When Ca3PbCu4As4F4 in I4mm is calculated with PET-MAD-S 1.6 (machine-learned potential) (remark: doubtful: the cell and its end members may not have kept one structure), the mixing energy relative to CaCuAsF and PbCuAsF in the P4/nmm structure is -5.365 meV per atom.